formula  system  theory  remark  potential energy referenced to the undisturbed surface and a distant projectile [eV]
(100)-oriented Si slab with a 2×1 reconstruction and every dimer atom singly terminated by Br  one impact of a neutral 25 eV H atom, incident along the normal, aimed at a point 0.1 Å from the highest Si atom, on a line that passes 0.77 Å from Br 2.1 Å above the top and 0.10 Å from Si at the top, slab at 0 K, at the moment of the greatest force on the projectile  r2SCAN+rVV10 on r2SCAN geometries  not checked against measurements; one trajectory, not a mean  16.83
bare Pt(111)  one impact of a neutral 4 eV Xe atom, incident at 45° from the normal, on a line that passes 1.40 Å from Pt at the top and 1.12 Å from Pt at the top, slab at 0 K, at the moment of the greatest force on the projectile  r2SCAN+rVV10 on r2SCAN geometries  not checked against measurements; one trajectory, not a mean  1.32
clean (100) surface of tungsten  one impact of a neutral 8 eV He atom, incident along the normal, on a line that passes 0.19 Å from W 1.5 Å below the top and 0.21 Å from W 4.7 Å below the top, slab at 0 K, at the moment of the greatest force on the projectile  r2SCAN+rVV10 on r2SCAN geometries  not checked against measurements; one trajectory, not a mean  7.29
amorphous SiO2 with 1.4 free OH per nm²  one impact of a neutral 35 eV Ar atom, incident along the normal, aimed at a point 0.1 Å from the highest Si atom, on a line that passes 1.28 Å from O at the top and 1.96 Å from H 0.1 Å above the top, slab at 0 K, at the moment of the greatest force on the projectile  r2SCAN+rVV10 on r2SCAN geometries  not checked against measurements; one trajectory, not a mean; a learned potential made the glass  16.29
(0001) surface of graphite  one impact of a neutral 5 eV Ar atom, incident at 45° from the normal, on a line that passes 1.90 Å from C at the top and 1.47 Å from C at the top, slab at 0 K, at the moment of the greatest force on the projectile  RPBE on r2SCAN geometries  not checked against measurements; one trajectory, not a mean  2.04
pristine monoclinic HfO2(-111)  one impact of a neutral 50 eV Ar atom, incident along the normal, on a line that passes 0.80 Å from O 1.2 Å below the top and 1.59 Å from Hf 1.2 Å below the top, slab at 0 K, at the moment of the greatest force on the projectile  r2SCAN+rVV10 on r2SCAN geometries  not checked against measurements; one trajectory, not a mean  21.17